Simulation summary

crystal  system  method  remark  result
H-covered Si(111)  reaction GaCl3(g) + H* → GaCl2* + HCl(g) (exchange with a surface group; the two bonds swap partners) at a surface Si atom, 1.15 nm² cell  r²SCAN+rVV10  not checked against measurements  activation energy from the adsorbed state 1.30 eV; TS energy vs. separated reactants 0.74 eV; reverse activation energy from the adsorbed products 0.85 eV; max(E_j − E_i) over all states i and later states j of the reaction path, including the desorbed state 1.30 eV
amorphous SiO2 with a surface OH concentration of 4.1 × 10¹⁴ cm⁻²  etch step (*O)2SiF2 + H2S(g) → (*O)SiF2(SH) + *OH (H2S breaking the Si-O back bond; once the site has reacted with 1 HF), attack on the 1.61 Å bond of the Si with pre-reaction bonds to F (1.57, 1.58 Å) and O (1.60, 1.61 Å), in a cell of 1.45 nm²  HSE06-D3(BJ)//r²SCAN+rVV10  r2SCAN+rVV10 missed its lab check on barriers; one patch of a glass that a learned potential made; one site of one small amorphous model; the surface is metastable, as it has a lower form  activation energy from the adsorbed state 1.74 eV; E_TS (relative to separated reactants) 1.30 eV; reverse barrier 1.05 eV